Computed values

## KTaO3 with the perovskite structure, (001) film at -3% biaxial strain, space group P4mm, pseudocubic axes a ≤ b
PBEsol results
remark: not checked against measurements; functionals give different space groups
mean polar displacement Δ_Ta along a: 0.000 Å
average Ta polar off-centering along b: 0.000 Å
mean Ta polar displacement ⟨u_c⟩: 0.198 Å